| compound | space group | system | functional | remark | result |
|---|---|---|---|---|---|
| AlGeN2Ti4 | P-6m2 | - | PBEsol | - | volume 13 Å³ per atom |
| AsPt5Si | P4/mmm | - | MACE-MPA-0 (machine-learned potential) | - | formation energy -0.3 eV per atom |
| InAl2N3 | Imm2 | -0.5% biaxial strain in the (010) plane | PBEsol | - | volume 12 Å³ per atom |
| ZrTiPbO2 | Cmcm | - | HSE06 | doubtful: the cell isn't fully relaxed | formation energy -2.1 eV per atom |
| As2NaRbZn2 | P4mm | - | PBEsol | - | volume 24 Å³ per atom |
| Hf4ZnAlC2 | P-6m2 | - | HSE06 | - | calculated band gap 0.0 eV |
| As4CaWZn2 | I-42m | - | r2SCAN | - | lowest optical phonon at the zone centre (negative if imaginary) 38.00 cm⁻¹ |
| AgAuCa6Ga4 | I4/mmm | - | PET-OMat-S (machine-learned potential) | without LO-TO splitting | highest zone-center phonon frequency 202 cm⁻¹ |
| AsBSi2 | I-42d | +1% (100) biaxial strain | HSE06 | - | calculated smallest direct gap 0.602 eV; energy relative to the unstrained cell 2.362 meV/atom; mean in-plane stress, positive in tension 2.311 GPa |
| Ba2MgAu | P3m1 | - | WC | - | density of states within about 0.2 eV of the Fermi level 0.961 states/eV per atom |
| TiNiCuAl | F-43m | at 8 GPa | optB88-vdW | - | calculated band gap 0.0 eV |
| SeTaTe3Zr | P3m1 | +0.5% (0001) biaxial strain | r²SCAN+D3(BJ) | - | strain normal to the (0001) plane -0.290 % |